Au$_7$Pb in Fm$\bar{3}$m by r²SCAN+rVV10 (remark: doubtful) => electronic density of states near the Fermi level (within about 0.2 eV) 0.339 states/eV per atom
Mn$_3$Pt$_4$Cu in P4/mmm by r2SCAN (remark: not the ground state; doubtful: it relaxed to a cell whose proportions differ from the given one's by over 8%) => electronic density of states near the Fermi level (within about 0.2 eV) 0.280 states/eV per atom, spin polarisation in the vicinity of the Fermi level -11.99 %, largest atomic spin magnetic moment 4.196 μ_B
Sc4RuCo in P4/mmm, +0.5% biaxial strain in the (001) plane by PBEsol => electronic density of states near the Fermi level (within about 0.2 eV) 0.718 states/eV per atom, spin polarisation in the vicinity of the Fermi level -2.23 %, largest atomic spin magnetic moment 0.692 μ_B, E(ε) − E(0) 0.533 meV atom⁻¹, ⟨σ$_∥$⟩ (tension positive) 0.885 GPa
TiIrGe in P$\bar{6}$m2 by HSE06 => electronic density of states near the Fermi level (within about 0.2 eV) 0.493 states/eV per atom, average v$_F$ 5.688 10⁵ m/s, shear modulus (VRH average) 88.17 GPa, polycrystalline Young's modulus (Hill) 233.3 GPa, elastic modulus C$_{11}$ 405.1 GPa, elastic modulus C$_{12}$ 238.8 GPa
Co$_3$Ru$_2$ in P4/mmm by PBEsol+SOC => electronic density of states near the Fermi level (within about 0.2 eV) 1.392 states/eV per atom, largest atomic spin magnetic moment 1.714 μ_B, maximum absolute m$_{orb}$ over all atomic sites 0.073 μ_B
VTe$_2$ in P$\bar{6}$m2, spin-unpolarized by vdW-DF2 => electronic density of states near the Fermi level (within about 0.2 eV) 1.276 states/eV per atom
Sn$_2$Si$_2$CGe$_3$ in Cmm2, +4.5% shear deformation between [001] and [010] by HSE06 => electronic density of states near the Fermi level (within about 0.2 eV) 0.065 states/eV per atom
Hf$_2$TiSe$_3$Te$_3$ in Cm by HSE06 => electronic density of states near the Fermi level (within about 0.2 eV) 0.088 states/eV per atom